r2SCAN predicts that Ni2B (No. 225) has a density of states within about 0.4 eV of the Fermi energy of 0.393 states/eV per atom.

WC gives MgSc2Sn2 (P4/mbm) a density of states within about 0.4 eV of the Fermi energy of 0.523 states/eV per atom.

r2SCAN gives a neutral Va_As center in Pd4Cu3As (No. 139) (32-atom cell) a density of states within about 0.4 eV of the Fermi energy of 0.357 states/eV per atom.

HISS gives a Cd_In center in Zr3Pd2In (No. 123) (1 in 4) (remark: doubtful: it relaxed to a cell whose proportions differ from the given one's by over 8%) a density of states within about 0.4 eV of the Fermi energy of 0.658 states/eV per atom.

HSE06 gives a neutral Mg_Ru center in MgRu2Ge2 (No. 127) (30-atom cell) a density of states within about 0.4 eV of the Fermi energy of 0.236 states/eV per atom.

HSE06 gives ZrIrPt2 (P4/mmm) a density of states within about 0.4 eV of the Fermi energy of 0.440 states/eV per atom.

HSE06 predicts that a neutral Cu_Fe center in TiFeCuAl (No. 216) (32-atom cell) has a density of states within about 0.4 eV of the Fermi energy of 0.554 states/eV per atom.

LDA predicts that YRh7 (Fm-3m) has a density of states within about 0.4 eV of the Fermi energy of 1.059 states/eV per atom.

PBEsol gives a Ti_Pd center (site 2 of 2) in TiAl3-type Pd3In (1 in 24) a density of states within about 0.4 eV of the Fermi energy of 0.496 states/eV per atom.

r²SCAN+SOC predicts that a Sb_Si center (site 5 of 5) in ordered Sn1.5Si2.5GeC3 (No. 1) (1 in 10) (remark: doubtful: the cells may differ in a second way, such as a distortion that only some of them made, so their differences needn't come from the stated change) has a density of states within about 0.4 eV of the Fermi energy of 0.135 states/eV per atom.

mBEEF gives TaZn (No. 129) a density of states within about 0.4 eV of the Fermi energy of 0.766 states/eV per atom.

HISS gives Fe2Co (No. 187) a density of states within about 0.4 eV of the Fermi energy of 0.515 states/eV per atom.